Simulation summary

According to DD-PBE0 on HSE06 geometries, a gallium vacancy paired with a substitutional tin impurity at the gallium site (V_{Ga}–Sn_{Ga}) in cubic gallium monoarsenide (charge 0, spin 1, about Cs symmetry, nucleus: As with 3 Ga at 2.44 to 2.46 Å, with the most spin) (remark: probably depends on the cell's size; the isotropic part lacks core polarization) has a ⁷⁵As isotropic hyperfine coupling constant a_iso of 137 MHz and an axial hyperfine interaction parameter b for ⁷⁵As (where A∥ = a + 2b) of 51.3 MHz.